Calculated properties

OFR2 predicts that a K atom occupying a Ba lattice site (K(Ba)) (site 1 of 2) in Ba3Fe2ZnO9 (P-3m1) (1 in 6) has an average DOS within approximately ±0.4 eV of the Fermi level of 0.277 states/eV per atom, a DOS spin polarization near E_F of -54.63 %, a M_tot per cell of 13.26 μ_B and a maximum site-projected spin moment of 2.327 μ_B.
DFT (PBEsol) gives Pd6Al5 (Immm) a formation energy of -0.82 eV/atom.
PET-OMat-S (machine-learned potential) predicts that Ce2YCd9 (Immm) has a B_0 of 50 GPa.
In experiments on Si0.5Ge0.5 (alloy, amorphous), the optical gap is 1.45 eV (film, hydrogenated a-Si,Ge:H, about 50 at.% Ge, glow discharge, Tauc plot). hybrid DFT (HSE06) gives ordered Si0.5Ge0.5 (P6_3mc) a theoretical max. energy gap near E_F of 0.834 eV and a theoretical energy gap between occupied and unoccupied states of 0.834 eV.
DFT (r2SCAN) gives a neutral Ru-on-Al antisite (Ru(Al)) (11-fold site) in TiRuAl5 (P4/mmm) (28-atom cell) an average DOS within approximately ±0.4 eV of the Fermi level of 0.445 states/eV per atom.
DFT (r2SCAN) predicts that a neutral Pd-on-Zr antisite in HfZr2Pd (P4/mmm) (32-atom cell) has an average DOS within approximately ±0.4 eV of the Fermi level of 0.872 states/eV per atom.
WC predicts that a neutral vacant O site (Va(O)) (5-fold site) in Ca6VO8 (I4/mmm) (30-atom cell) (remark: doubtful: the average over energy may be far from the value at the Fermi level itself, and can even change the other way) has an average DOS within approximately ±0.4 eV of the Fermi level of 0.252 states/eV per atom.
hybrid DFT (HSE06) gives a neutral Ti vacancy (next to 9 Ti and 5 Zn) in Ti3RhZn2 (P4mm) (24-atom cell, from the pure elements) (remark: doubtful: it includes the strain energy of another functional's geometry) a defect formation enthalpy ΔH_f of 3.03 eV.
DFT (r2SCAN) gives PdAl3(100) surface (Pnma) (16.8 Å film) a surface energy per unit area of 1.49 J m-2.
r2SCAN+rVV10 predicts that the (100) surface of Mg2SnSiP4 (I-4) (14.5 Å film) has a theoretical band gap of 1.37 eV.
DFT (r2SCAN) predicts that Co3NiSe4S4 (C2/m) has a theoretical band gap of 0.00 eV.
DFT (r2SCAN) gives a neutral vacant Al site (Va(Al)) (next to 4 Sb) in ordered AlP0.2Sb0.8 (I-4) (40-atom cell) an average outward movement of the atoms coordinating the defect site of -0.252 Å and a maximum displacement of a host atom from its unrelaxed position of 0.266 Å.
DFT (PBEsol) predicts that Ta2MoPd (P4/mmm) has a mean atomic volume of 16.3 Å3/atom.
DFT (r2SCAN) predicts that a neutral Hf-on-Sc antisite (Hf(Sc)) in ScHfZr6 (Amm2) (32-atom cell) has an average outward movement of the atoms coordinating the defect site of -0.012 Å and a maximum displacement of a host atom from its unrelaxed position of 0.018 Å.
PBEsol+DMFT gives La2Ru2GeSi (P4mm) a theoretical band gap of 0.00 eV.
DFT (PBEsol) gives Co2Cu5 (R-3m) an average DOS within approximately ±0.2 eV of the Fermi level of 0.475 states/eV per atom, a DOS spin polarization near E_F of -33.32 %, a shear modulus (VRH average) of 75.17 GPa, a Hill-averaged Young's modulus of 198.7 GPa, an elastic constant C11 of 326.5 GPa and an elastic constant C12 of 135.8 GPa.